{"compound": "MgHf2", "space_group": "R-3m", "method": "WC", "electronic DOS in a window of about ±0.4 eV centered on the Fermi energy [states/eV per atom]": 0.669}
{"compound": "monoclinic Co1 Ni1 Si2", "space_group": "P21/m", "system": "1/1 superlattice", "method": "LDA (VWN)", "electronic DOS in a window of about ±0.4 eV centered on the Fermi energy [states/eV per atom]": 0.367}
{"compound": "tetragonal Au2 Fe1 Ni1", "space_group": "P4mm", "method": "PBEsol+SOC", "electronic DOS in a window of about ±0.4 eV centered on the Fermi energy [states/eV per atom]": 0.792, "maximum atom-resolved spin moment [μB]": 2.764, "magnitude of the largest atomic orbital magnetic moment [μB]": 0.063}
{"compound": "hexagonal O2 Sc4 Ti1 Zr1", "space_group": "P-6m2", "system": "1/1 superlattice", "method": "PBEsol", "electronic DOS in a window of about ±0.4 eV centered on the Fermi energy [states/eV per atom]": 0.912}
{"compound": "tetragonal Ni1 Pt1 Si1", "space_group": "P4/nmm", "method": "LDA", "electronic DOS in a window of about ±0.4 eV centered on the Fermi energy [states/eV per atom]": 0.159}
{"compound": "monoclinic Co2 S3 Se3 V2", "space_group": "Pm", "system": "1/1 superlattice", "method": "r2SCAN", "electronic DOS in a window of about ±0.4 eV centered on the Fermi energy [states/eV per atom]": 0.522}
{"compound": "Y2Si3Ge3", "space_group": "C2/m", "system": "2 + 2 superlattice", "method": "r2SCAN+SOC", "electronic DOS in a window of about ±0.4 eV centered on the Fermi energy [states/eV per atom]": 0.327}
{"compound": "hexagonal Au2 Ti1", "space_group": "P6/mmm", "method": "r2SCAN", "electronic DOS in a window of about ±0.4 eV centered on the Fermi energy [states/eV per atom]": 0.687}
{"compound": "cubic Sn1 W3", "space_group": "Pm-3n", "method": "SCAN", "electronic DOS in a window of about ±0.4 eV centered on the Fermi energy [states/eV per atom]": 0.486}
{"compound": "rhombohedral Au2 Cr3 V3", "space_group": "R32", "system": "1/1 superlattice", "method": "OFR2", "remark": "doubtful", "electronic DOS in a window of about ±0.4 eV centered on the Fermi energy [states/eV per atom]": 0.921, "spin polarization ratio near the Fermi energy [%]": -24.77, "maximum atom-resolved spin moment [μB]": 1.790}
{"compound": "ScInTe2", "space_group": "P-3m1", "system": "1 + 1 superlattice", "method": "LDA", "electronic DOS in a window of about ±0.4 eV centered on the Fermi energy [states/eV per atom]": 0.184}
{"compound": "tetragonal Cu1 In1 Pd1 Zr1", "space_group": "P42/mmc", "method": "LDA (VWN)", "electronic DOS in a window of about ±0.4 eV centered on the Fermi energy [states/eV per atom]": 0.444}
{"compound": "tetragonal Cr2 Lu1 O8 Y1", "space_group": "I-4m2", "system": "1/1 superlattice", "method": "mTASK", "electronic DOS in a window of about ±0.4 eV centered on the Fermi energy [states/eV per atom]": 0.313, "spin polarization ratio near the Fermi energy [%]": 100, "maximum atom-resolved spin moment [μB]": 1.188}
{"compound": "PtAu5", "space_group": "P4/mmm", "method": "rSCAN", "electronic DOS in a window of about ±0.4 eV centered on the Fermi energy [states/eV per atom]": 0.357}
{"compound": "tetragonal Co1 Fe1 Ru4 Sc6", "space_group": "P4/mmm", "system": "2/2 superlattice", "method": "HSE06", "electronic DOS in a window of about ±0.4 eV centered on the Fermi energy [states/eV per atom]": 0.357, "spin polarization ratio near the Fermi energy [%]": -8.24, "maximum atom-resolved spin moment [μB]": 2.962}
{"compound": "tetragonal Ca1 Ge1 Ru2 Si1", "space_group": "I4mm", "method": "SCAN", "electronic DOS in a window of about ±0.4 eV centered on the Fermi energy [states/eV per atom]": 0.416}